Calculated properties

Crystal & Symmetry & Method & Result \\
\hline
TiSiAs & P4/nmm & r²SCAN & electron occupation of the 3d subshell per titanium atom 3.0; E$_{F}$-referenced center of mass of the occupied Ti 3d partial DOS -1.83 eV; electron occupation of the 3p subshell per silicon atom 2.9; electron occupation of the 4s subshell per arsenic atom 1.7; E$_{F}$-referenced center of mass of the occupied As 4s partial DOS -10.75 eV; electron occupation of the 4p subshell per arsenic atom 3.5 \\
AuBiF$_{8}$ & P2$_{1}$/m & r2SCAN+rVV10 & electron occupation of the 6s subshell per bismuth atom 1.8; barycentre of the filled part of the Bi 6s band referenced to the valence band edge E$_{v}$ -6.89 eV; electron occupation of the 6p subshell per bismuth atom 0.9; barycentre of the filled part of the Bi 6p band referenced to the valence band edge E$_{v}$ -3.57 eV; electron occupation of the 5d subshell per gold atom 7.9; barycentre of the filled part of the Au 5d band referenced to the valence band edge E$_{v}$ -5.58 eV \\